Crystal  System  Functional  Remark  X-ray absorption onset E_onset at the O K edge (0.25 Mb criterion) [eV]  Intensity-weighted mean energy of the O K-edge absorption (528–548 eV) [eV]  Energy of the 1st of 4 peaks in the oxygen K-edge X-ray absorption spectrum [eV]  O K-edge photoabsorption peak location (no. 2 of 4) [eV]  O K-edge photoabsorption peak location (no. 3 of 4) [eV]  O K-edge XAS peak position (4th of 4 peaks) [eV]
a-InGaZnO4 at a low density of 4.75 g/cm³  O atom (neighbours Ga at 1.79 Å (which has 4 O), In at 2.09 Å (5 O), In at 2.21 Å (4 O); 2.82 Å from the defect) at an O vacancy (charge 0; the missing O was bonded to 1 In, 1 Ga and 1 Zn; nearest metals In at 1.5 Å, Zn at 1.7 Å, Ga at 2.7 Å, Zn at 2.9 Å and Zn at 3.5 Å), 1 eV line broadening, absolute energy scale set by the measured peak of ZnO  r²SCAN with a full core hole  such values missed their lab check; a learned potential made the glass; includes a lasting rearrangement of the glass  531.29  538.40  533.4  535.3  537.3  541.9